Simulation summary

When ZrSnS3Se (P3m1) (on the lattice of WSnS3Se) is calculated with HSE (remark: doubtful: the step to a band edge, which was taken from another method's bands, may not hold here), the calculated E_g (direct) is 1.012 eV.
We ran optB88-vdW on MgO (magnesia) and found that its calculated E_g (direct) is 4.511 eV. In experiments on it, the band gap is 7.8 eV (magnesia).